Computed values

Calculations on the germanium-vacancy pair (Ge<sub>Al</sub>–V<sub>N</sub>) in w-AlN (charge -1, spin 1/2, about Cs symmetry, nucleus: N with 4 Al at 1.86 to 1.92 Å, 3.57 Å from the atom with the most spin, mean of 2 alike) with DD-PBE0 on HSE06 geometries (remark: this charge is never the stable one) yield an isotropic ¹⁴N hyperfine coupling a of 24.1 MHz, an axial ¹⁴N hyperfine coupling b (A∥ = a + 2b) of 2.79 MHz, a quadrupole coupling eQVzz/h of ¹⁴N of 0.25 MHz and a net spin on the atom (in its Voronoi cell) of 0.060 electrons.
Calculations on gallium-site palladium (Pd<sub>Ga</sub>) in wurtzite GaN (charge +1, spin 1, about C3v symmetry, nucleus: N with 1 Pd at 1.97 Å and 3 Ga at 2.00 Å, 1.97 Å from the atom with the most spin) with HSE06 hybrid DFT yield an isotropic ¹⁴N hyperfine coupling a of 1.23 MHz, an axial ¹⁴N hyperfine coupling b (A∥ = a + 2b) of -1.97 MHz, a quadrupole coupling eQVzz/h of ¹⁴N of 4.37 MHz, a field-gradient asymmetry η of 0.00, a net spin on the atom (in its Voronoi cell) of 0.003 electrons and a net s spin on the atom (in its PAW sphere) of 0.001 electrons.